DFT results

## bare a-HfO2, ligand transfer O* + MoF6 → O-MoF5* + F*, which hands F to a top Hf atom (originally bonded to 5 O), cell area 1.19 nm²
r²SCAN+rVV10 results
remark: one patch of a glass that a learned potential made
bond length of the newly formed F–Hf bond in the product state: 1.91 angstrom
bond length of the newly formed Mo–O bond in the product state: 1.76 angstrom